Calculated properties

According to PET-OMat-S (machine-learned potential), In2Co3Ni3C2 (space group P-4m2) has a lowest optical phonon at the zone centre (negative if imaginary) of 71.46 cm⁻¹.
According to EAM (force field), Mo3Pt (space group Pm-3m) has a lowest optical phonon at the zone centre (negative if imaginary) of 88.25 cm⁻¹.
At the PET-OMat-S (machine-learned potential) level, MgNiF4 (space group Cmmm) shows a lowest optical phonon at the zone centre (negative if imaginary) of 47.70 cm⁻¹.
At the GGA-PBE level, Ag3I2Br (space group P-6m2) shows a lowest optical phonon at the zone centre (negative if imaginary) of -30.66 cm⁻¹.